1. chalcopyrite CuInSe2 (space group I-42d), dilute Pt solute: r²SCAN (remark: it replaces In; with a chemical potential of -1.78 eV for the replaced atom) heat of solution with respect to the pure elemental solute 0.55 eV
2. C14 Laves phase TiFe₂ (space group P6₃/mmc), single tin impurity atom: r²SCAN (remark: it replaces Ti; with a chemical potential of -0.63 eV for the replaced atom) heat of solution with respect to the pure elemental solute -0.07 eV
3. palladium ditelluride (space group P3̄m1), single aluminum impurity atom: r2SCAN+rVV10 (remark: it replaces Pd; with a chemical potential of -1.05 eV for the replaced atom) heat of solution with respect to the pure elemental solute -1.06 eV
4. NbCoAs (space group Pnma), dilute Al solute: r²SCAN (remark: it replaces As; with a chemical potential of -1.25 eV for the replaced atom) heat of solution with respect to the pure elemental solute -0.89 eV
5. W (space group Im-3m), dilute Cu solute: r²SCAN (remark: it replaces W) heat of solution with respect to the pure elemental solute 1.58 eV, enthalpy of solution at saturation 1.58 eV, volume change -3.0 Å³ per solute atom, strongest impurity–vacancy binding energy (vacancy on a neighbouring site) 0.27 eV
6. Zr3Se (space group Pnma), dilute N solute on Se's site: r²SCAN (remark: with a chemical potential of -3.17 eV for the replaced atom) heat of solution with respect to the pure elemental solute -1.63 eV
7. KSbO3-type La₃Ir₃O₁₁, single antimony impurity atom: r²SCAN (remark: it replaces Ir; with a chemical potential of -0.71 eV for the replaced atom) heat of solution with respect to the pure elemental solute -3.27 eV
8. orthorhombic cobalt diselenide (space group Pnnm), single zirconium impurity atom: r²SCAN (remark: it replaces Co; with a chemical potential of -1.01 eV for the replaced atom) heat of solution with respect to the pure elemental solute -1.94 eV
9. SrRh2Ge2 (space group I4/mmm), dilute Ba solute: r²SCAN (remark: it replaces Sr; with a chemical potential of -2.02 eV for the replaced atom) heat of solution with respect to the pure elemental solute -1.64 eV
10. Ti₇SiN₈ (space group Fm3̄m), single cobalt impurity atom: r²SCAN (remark: it replaces Si; with a chemical potential of 0.0 eV for the replaced atom) heat of solution with respect to the pure elemental solute -0.89 eV
11. tantalum nickel boride (TaNiB₂) (space group Pnma), dilute O dopant on a B site (O(B)): r²SCAN (remark: with a chemical potential of -0.69 eV for the replaced atom) heat of solution with respect to the pure elemental solute 0.88 eV
12. titanium niobium nitride (Ti₇NbN₈) (space group Fm3̄m), single silicon impurity atom: r²SCAN (remark: it replaces Nb; with a chemical potential of -1.65 eV for the replaced atom) heat of solution with respect to the pure elemental solute 0.42 eV
13. barium iridium oxide (Ba₂IrO₄) (space group I4/mmm), single copper impurity atom: r²SCAN (remark: it replaces Ir; with a chemical potential of -0.37 eV for the replaced atom) heat of solution with respect to the pure elemental solute -0.76 eV
14. tetragonal SRO (space group I4/mcm), single scandium impurity atom: r²SCAN (remark: it replaces Ru; with a chemical potential of -1.12 eV for the replaced atom) heat of solution with respect to the pure elemental solute -8.43 eV
15. Zr₂Ga₃ intermetallic (space group Fdd2), single copper impurity atom: r²SCAN (remark: it replaces Ga; with a chemical potential of -0.53 eV for the replaced atom) heat of solution with respect to the pure elemental solute 0.24 eV
16. MnFe6Ga6 (space group Immm), dilute Al solute: r²SCAN (remark: it replaces Ga; with a chemical potential of -0.14 eV for the replaced atom) heat of solution with respect to the pure elemental solute -0.34 eV
17. ZrSi2 (space group Cmcm), dilute Ga solute: r²SCAN (remark: it replaces Si; with a chemical potential of -0.01 eV for the replaced atom) heat of solution with respect to the pure elemental solute -0.16 eV
18. chromium boride (Cr₃B₄) (space group Immm), single antimony impurity atom: r²SCAN (remark: it replaces Cr; with a chemical potential of -0.64 eV for the replaced atom) heat of solution with respect to the pure elemental solute 5.00 eV
19. Ti3Te4 (space group C2/m), dilute Al solute: r2SCAN+rVV10 (remark: it replaces Ti; with a chemical potential of -0.99 eV for the replaced atom) heat of solution with respect to the pure elemental solute 0.31 eV
20. Pt₇Cu intermetallic (space group Fm3̄m), single manganese impurity atom: r²SCAN (remark: it replaces Cu; with a chemical potential of -0.66 eV for the replaced atom) heat of solution with respect to the pure elemental solute -2.21 eV
21. 4H-BaRuO3 (space group P63/mmc), dilute Co solute: r²SCAN (remark: it replaces Ru; with a chemical potential of -1.73 eV for the replaced atom) heat of solution with respect to the pure elemental solute -1.89 eV
22. L12 Ni₃Pt (space group Pm3̄m), single sulfur impurity atom: r²SCAN (remark: it replaces Pt; with a chemical potential of -0.36 eV for the replaced atom) heat of solution with respect to the pure elemental solute 0.43 eV
23. B2 ScAu, single iron impurity atom: r²SCAN (remark: it replaces Au; with a chemical potential of -1.28 eV for the replaced atom) heat of solution with respect to the pure elemental solute 0.54 eV
24. dichromium nitride (space group P3̄1m), single sulfur impurity atom: r²SCAN (remark: it replaces N; with a chemical potential of -1.72 eV for the replaced atom) heat of solution with respect to the pure elemental solute 0.53 eV